DFT results

Formula	Space group	Functional	Result	experiment
calcium nickel nitride	No. 131	r²SCAN	density 4.28 g/cm³; cohesive energy 4.60 eV/atom	-
Rb3Au3Sb2	R-3m	r2SCAN+rVV10	density 7.02 g/cm³; energy above competing phases -35 meV/atom; cohesive energy 2.95 eV/atom	-
CdSbP	No. 24	r²SCAN	density 5.52 g/cm³; energy above competing phases 57 meV/atom; cohesive energy 2.41 eV/atom	-
MoVFeO7	No. 2	r2SCAN+U	density 3.63 g/cm³; energy above competing phases 7 meV/atom	-
Ni3ErSi	No. 107	r²SCAN	density 8.79 g/cm³; energy above competing phases 67 meV/atom; states at Fermi level 0.53 per eV per atom	-
orthorhombic lanthanum gallium oxide	-	r²SCAN	density 7.21 g/cm³; energy above competing phases -16 meV/atom; cohesive energy 6.02 eV/atom	density = 7.208 g/cm³ (perovskite, from unit-cell volume)
Sc2Au	Pnma	r²SCAN	density 7.47 g/cm³; energy above competing phases -91 meV/atom; cohesive energy 4.52 eV/atom; states at Fermi level 0.57 per eV per atom	-
Sr3CrSe5	P63/mcm	r²SCAN	density 5.21 g/cm³; energy above competing phases 97 meV/atom; cohesive energy 4.11 eV/atom; states at Fermi level 0.06 per eV per atom	-
ScGeSe3	No. 36	HSE06+D3	density 5.21 g/cm³; energy above competing phases 101 meV/atom	-
VB2O4	No. 60	r2SCAN+U	density 3.20 g/cm³; energy above competing phases 104 meV/atom	-
Cd2CaP2	No. 164	r2SCAN+rVV10	density 4.91 g/cm³; energy above competing phases -111 meV/atom; cohesive energy 3.11 eV/atom	density = 4.87 g/cm³ (CaAl2Si2 type, X-ray density, X-ray diffraction)
NaRb2P	No. 194	r2SCAN+rVV10	density 2.82 g/cm³; energy above competing phases -17 meV/atom; cohesive energy 1.96 eV/atom	-
ThNiO3	No. 62	r2SCAN+U	density 9.26 g/cm³; energy above competing phases 102 meV/atom	-
Cu2MgP2O8	No. 1	r2SCAN+U	density 3.99 g/cm³; energy above competing phases 0 meV/atom	-
Cu2Sr2O5	No. 33	r2SCAN+U+rVV10	density 4.91 g/cm³; energy above competing phases 37 meV/atom	-
CuBaSb	No. 194	r2SCAN+rVV10	density 6.21 g/cm³; energy above competing phases -22 meV/atom; cohesive energy 3.87 eV/atom	-
sodium rhenate(VII)	No. 88	r²SCAN	density 5.49 g/cm³; energy above competing phases -191 meV/atom; cohesive energy 5.31 eV/atom	density = 5.39 g/cm³ (298 K)
TaK7As4	No. 31	r²SCAN	density 3.22 g/cm³; energy above competing phases -34 meV/atom; cohesive energy 2.75 eV/atom	-
FeLi3SiO5	No. 33	r2SCAN+U	density 2.99 g/cm³; energy above competing phases 4 meV/atom	-
GaNi2Lu6	No. 71	r²SCAN	density 10.20 g/cm³; energy above competing phases -11 meV/atom; cohesive energy 4.63 eV/atom; states at Fermi level 0.70 per eV per atom	-
CuRbO2	No. 63	r2SCAN+U	density 3.87 g/cm³; energy above competing phases -32 meV/atom	-
InNaO	No. 12	r²SCAN	density 4.85 g/cm³; energy above competing phases 217 meV/atom; cohesive energy 3.23 eV/atom; states at Fermi level 0.19 per eV per atom	-
SnHg2SiAs4	No. 82	r2SCAN+rVV10	density 6.80 g/cm³; energy above competing phases 31 meV/atom; cohesive energy 2.79 eV/atom; states at Fermi level 0.00 per eV per atom	-
Ge3As2Se6	No. 166	r2SCAN+rVV10	density 5.67 g/cm³; energy above competing phases 112 meV/atom; cohesive energy 3.27 eV/atom	-
rutile TiO2	P42/mnm	r²SCAN	density 4.25 g/cm³; cohesive energy 6.76 eV/atom	density = 4260 kg/m³ (rutile, 298 K), cohesive energy = 458 kcal/mol (rutile)
PbF2	Fm-3m	r²SCAN	density 7.84 g/cm³; cohesive energy 4.08 eV/atom	density = 7.68 g/cm³ (cubic); PbF2 (phase not stated): cohesive energy = 244.2 kcal/mol
OsCa3LiO6	No. 167	r²SCAN	density 5.17 g/cm³; energy above competing phases -27 meV/atom; cohesive energy 5.52 eV/atom	-
Rb2Sb2Te5	P-1	r2SCAN+rVV10	density 4.87 g/cm³; energy above competing phases 71 meV/atom; cohesive energy 2.67 eV/atom	-
Ac3SiTe2	Fddd	r2SCAN+rVV10	density 7.30 g/cm³; energy above competing phases -57 meV/atom; cohesive energy 5.08 eV/atom; states at Fermi level 0.35 per eV per atom	-
NbCuF6	No. 148	r2SCAN+rVV10	density 4.33 g/cm³; energy above competing phases 30 meV/atom; cohesive energy 4.87 eV/atom	-
PtK3H5	No. 127	r²SCAN	density 3.41 g/cm³; energy above competing phases 4 meV/atom; cohesive energy 2.65 eV/atom	-
Mo14La3O30	No. 1	r2SCAN+U	density 6.38 g/cm³; energy above competing phases 76 meV/atom	-